DFT results

one-monolayer-thick SnS nanosheet adopting the SnS structure type, at +2% biaxial strain, uniform polarization reversal at fixed lattice, at the transition state; r2SCAN+rVV10 (remark: not checked against measurements); shortest Sn–S bond length for 5-coordinate Sn: 2.54 Å; longest Sn–S contact around Sn in 5-fold coordination: 3.34 Å